DFT results

| Crystal | Symmetry | Theory | Remark | Result |
|---|---|---|---|---|
| NbAu4 | C2/m | GGA-PBEsol | - | transverse speed of sound in a polycrystal 1.355 km/s; elastic Debye temperature 178.3 K |
| sodium silver sulfide NaAgS | F-43m, No. 216 | GGA-PBEsol | doubtful: the gap is so narrow that the bands may be inverted | hole mass (harmonic mean over directions) 0.161 m_e |
| Mg2K2PSb | P4mm, No. 99 | GW (G0W0 from HSE06) | - | computed band gap 2.43 eV |
| calcium titanium lead oxide Ca2TiPbO6 | Fm-3m, No. 225 | rSCAN | - | hole mass (harmonic mean over directions) 1.174 m_e |